Task: estimate the r2SCAN result for Cr replacing Al in α-Al2O3 (overall spin moment 2 μB when the defect charge is +1, 3 μB when it is 0) (remark: from an extrapolated curve; such barriers missed their lab check, and real ones can be far lower).
Answer: height of the crossing point above the initial-state minimum in the configuration coordinate diagram, hole capture at q = 0 0.00 eV

Task: estimate the r2SCAN+rVV10 result for tetragonal (P42/nmc) HfO2 with Gd on 12.5% of the cation sites and Ta on 12.5% of the cation sites (stress-free, one quasi-random Hf24Gd4Ta4O64 cell) (remark: the tetragonal cell is distorted, and is tetragonal only on average).
Answer: average effective coordination number of Gd 7.8, average bond distance of Gd to its bonded neighbors 2.344 Å, average effective coordination number of Hf 6.7, average bond distance of Hf to its bonded neighbors 2.142 Å, average effective coordination number of Ta 5.0 and average bond distance of Ta to its bonded neighbors 1.957 Å

Task: estimate the rev-vdW-DF2 result for near-surface diffusion of atomic Cl into the Cu(111) slab (2.0 Cl atoms/nm², from its most stable site on the surface to that 2.15 to 4.3 Å deep) (remark: not checked against measurements; a whole plane shifted sideways, so it may depend on the slab's size; the saddle leads to a state with a displaced host atom).
Answer: pre-exponential factor at 300 °C 1.1e+12 s⁻¹

Task: estimate the RPBE//PBE0-D3(BJ) result for the gas-phase reaction SiH3N(C(CH3)(NCH3))(CH3) → HMe-amd + SiH2 (HMe-amd: N,N'-dimethylacetamidine) (remark: the same calculation in ωB97M-V missed its lab check on main-group barriers; the saddle lies below the separated products).
Answer: one-step enthalpy of activation, 298 K 115.8 kJ mol⁻¹

Task: estimate the PBE0-D3(BJ)//ωB97X-D3(BJ) result for the gas-phase formation of Ti(CH3)Cl3 and Al(CH3)2Cl from TiCl4 and Al(CH3)3 via ligand exchange (remark: not checked against measurements).
Answer: relative enthalpy ΔH of the singlet TS in step 2 of 2 at 298 K (separated reactants as zero) -19.8 kJ mol⁻¹

Q: What does r2SCAN-D4//ωB97X-D3(BJ) give for the CrF4 + F⁻ channel of DEA to gaseous CrF5 (remark: not checked against measurements)?
A: The thermochemical threshold at 0 K is -1.27 eV.

Task: estimate the harmonic transition-state theory on r2SCAN+rVV10//rev-vdW-DF2 result for the elementary step C2H5* → CH3CH* + H* at the Co/Si-terminated (110) surface of CoSi2 (remark: the same calculation in rev-vdW-DF2 missed its lab check on barriers).
Answer: log₁₀ of the forward rate constant k_f (s⁻¹) at 200 °C 9.6, log₁₀ of the forward rate constant k_f (s⁻¹) at 300 °C 10.1, log₁₀ of the forward rate constant k_f (s⁻¹) at 400 °C 10.5 and log10 of the reverse rate coefficient in s⁻¹ per surface site at 300 °C, for unit coverages of the reacting species 7.7

Task: estimate the r2SCAN+rVV10 result for an inhibitor layer of benzotriazole (bound by benzotriazole → C6H5N3*) on clean molybdenum (110) surface (lateral cell area: 1.54 nm²) (remark: this method missed its lab check on layers' densities and losses; sensitive to the site).
Answer: saturation packing density, limited by available sites or by a loss of over 2.2 eV in energy gain relative to the first molecule 2.0 molecules per nm²